First-principles data

Within r2SCAN+rVV10, the (102) surface of chalcopyrite InGaP2 in I-42d is found to have a surface energy σ of 0.93 J m-2.